Calculated properties

Q: What does G₀W₀@r2SCAN + r2SCAN relaxation energies give for substitutional Nb on the Zn site in MgZn3Se4 (P-43m) (an ordered alloy) (remark: less sure for a partly filled d or f shell; a charge may not be stable; an unsure finite-size correction; the host's gap may be too narrow; not converged with the cell's size; not checked against measurements)?
A: The (3+/2+) charge transition level above the VBM is 0.49 eV.

Task: estimate the r2SCAN meta-GGA result for a pair made of a substitutional C atom and a substitutional Pt atom in diamond cubic silicon (net spin 0 μB at charge 0 and 1 μB at charge -1) (remark: this method missed its lab check).
Answer: (0/1-) charge transition level above the VBM 0.73 eV and (0/1-) charge transition level below the CBM 0.05 eV

Task: estimate the r2SCAN meta-GGA result for substitutional N on the O site in cubic yttrium oxide (Ia-3) (net spin 1 μB at charge +4 and 2 μB at charge +3, in a metastable form at charge +3) (remark: it has rearranged away from the named sites; one charge is never the lowest (negative U); a lower electronic state was found; this method missed its lab check).
Answer: (4+/3+) charge transition level above the VBM 2.08 eV and (4+/3+) charge transition level below the CBM 2.59 eV

Q: What does DD-r2SCAN give for a pair made of substitutional Sr on the Hf site and an O-site vacancy in hafnium oxide (Pca21) (in its lowest form at each charge) (remark: not checked against measurements)?
A: The (0/1-) charge transition level above the VBM is 4.68 eV, the ∂(ε(0/-1) − E_VBM)/∂P is 4 meV/GPa and the d[EC − ε(0/-1)]/dP is 8 meV/GPa.

Task: estimate the DD-RSH-CAM result for substitutional Nb on the Sc site in cubic scandium oxide (Ia-3) (on the 8a site with 6 O neighbours at a mean 2.12 Å) (remark: less sure for a partly filled d or f shell; the host's gap may be too wide).
Answer: (1-/2-) charge transition level above the VBM 6.68 eV and (1-/2-) charge transition level below the CBM 0.60 eV

Task: estimate the r2SCAN meta-GGA result for a pair made of substitutional Ga on the Al site and substitutional Hf on the Al site in α-alumina (in its lowest form at each charge) (remark: not checked against measurements).
Answer: (1+/1-) charge transition level above the VBM 5.37 eV, ∂(ε(+1/-1) − E_VBM)/∂P 26 meV/GPa and d[EC − ε(+1/-1)]/dP 24 meV/GPa

Task: estimate the DD-r2SCAN result for a pair made of substitutional B on the C site and substitutional Ga on the Si site in 4H-silicon carbide (P63mc) (in its lowest form at each charge) (remark: not checked against measurements).
Answer: (0/1-) charge transition level above the VBM 1.14 eV, ∂(ε(0/-1) − E_VBM)/∂P 1 meV/GPa and d[EC − ε(0/-1)]/dP 2 meV/GPa

Q: What does HSE06 hybrid DFT give for substitutional Cd on the Ge site in alpha-germanium selenide (Pnma) (remark: a charge may not be stable)?
A: The (0/1-) charge transition level above the VBM is 1.16 eV, the (0/1-) charge transition level below the CBM is 0.21 eV, the (1-/2-) charge transition level above the VBM is 1.23 eV and the (1-/2-) charge transition level below the CBM is 0.14 eV.